First-principles data

* an extra Ru atom in amorphous Ge2As3Se5, charge -1, Fermi level at mid-gap, mean over cells' lowest sites: PBEsol on r2SCAN geometries (remark: not checked against measurements; a learned potential made the glass; the guest binds to a flaw of the glass in some cells; the glass settled further in some cells; charge or spin leaves the guest in some cells) solution energy referenced to bulk Ru -0.02 eV, E_sol (ref. free Ru atom) -7.79 eV
* Ta2N (space group P-31m), substitutional rhodium impurity at the tantalum site: RPBE on r2SCAN geometries (remark: not checked against measurements) Rh impurity formation energy, referenced to bulk Rh and bulk Ta 1.96 eV
* ZrSi2 (space group Cmcm), substitutional tungsten impurity at the silicon site, the lowest of the inequivalent sites, rich limits set by the pure elements or spontaneous vacancies, ignoring other compounds: PBEsol on r2SCAN geometries (remark: not checked against measurements) solution energy of W under Zr-rich conditions, relative to bulk W 1.43 eV, solution energy of W under Si-rich conditions, relative to bulk W 2.57 eV
* TaB2 (space group P6/mmm), substitutional bismuth impurity at the boron site: RPBE on r2SCAN geometries (remark: not checked against measurements) Bi impurity formation energy, referenced to bulk Bi and bulk B 12.80 eV